Computed values

K3MoO(SH)S3 in Pmn21, #31 by r²SCAN+rVV10 → C44 10.5 GPa, C55 13.4 GPa, C66 11.5 GPa
La6Zn5Ga in Cmmm by r²SCAN → C11 92.6 GPa, C12 18.6 GPa, C13 38.0 GPa, C22 92.3 GPa, C23 37.4 GPa, C33 73.6 GPa
C12H8O14Sr2 in P-1, #2 by r²SCAN+rVV10 → C24 0.8 GPa, C25 -0.9 GPa, C26 -6.2 GPa, C34 4.0 GPa, C35 8.2 GPa, C36 -11.5 GPa
Ti2Pd3In in P-3m1, #164 by r²SCAN → C11 230 GPa, C12 138 GPa, C13 108 GPa, C33 210 GPa, C44 23.7 GPa, C14 15.3 GPa